When substitutional Sc on the Hf site next to substitutional Si on the Hf site in baddeleyite-type HfO2 (C1 geometry, q = -1) is calculated with PBEsol at r2SCAN's lattice, the mean separation of the defect's silicon atom from 3 neighbouring oxygen atoms is 1.678 Å.

When the etch step (*Si)GeH(OH)2 + H2O(g) → *SiH + GeH(OH)3(g) (H2O breaking the last Ge-Si back bond) on Si(111) with one H bonded to every outermost Si atom (simulation cell with a 1.15 nm² cross-section parallel to the surface) is calculated with transition-state theory on r2SCAN+rVV10 (remark: this method missed its lab check on barriers), the log10 of the reaction rate per free site (s⁻¹) from the gas at 1 Torr and 25 °C is -21.0, the log10 of the reaction rate per free site (s⁻¹) from the gas at 1 Torr and 250 °C is -11.2, the log10 of the reaction rate per free site (s⁻¹) from the gas at 1 Torr and 600 °C is -5.9, the log10 of the rate constant (s⁻¹) from the adsorbed state at 25 °C is -16.6, the log10 of the rate constant (s⁻¹) from the adsorbed state at 250 °C is -4.2 and the log10 of the rate constant (s⁻¹) from the adsorbed state at 600 °C is 2.3.

When the elementary step SiF3N(CH3)2* → SiF2N(CH3)2* + F* on the Si-terminated (011) surface of MnP-type RhSi (axes b < a < c) is calculated with harmonic transition-state theory on RPBE//rev-vdW-DF2 (remark: the saddle is mainly another motion than the bond's breaking), the log10(k_rev/s⁻¹) at 300 °C, per site at unit coverages is -1.8 and the log10 of the probability of reaction per surface impingement from the gas at 300 °C is -11.7.

When the reaction Rh(cod)(Cp)* → Rh(cod)* + (Cp)* on Rh(111) precovered with 10.2 H per nm² (1.57 nm² cell, cod: 1,5-cyclooctadiene) is calculated with r2SCAN+rVV10//rev-vdW-DF2 (remark: the same calculation in rev-vdW-DF2 missed its lab check on clean surfaces' barriers; the clean surface's value is doubtful; the saddle is mainly another motion than the bond's breaking; the slab's lower magnetic state isn't used), the change in transition-state energy from the clean surface, with both energies relative to the gas is 0.44 eV.